formula	space group	system	functional	remark	ħω_p of the lowest plasmon (most conductive polarisation or polarisation average) [eV]
Ge5Y2	Pmmn	wavelength: 633, thickness: 10	r2SCAN, for the best-conducting or the mean polarisation	above a zero of ε1 at 3.15 eV that is too damped to count	16.31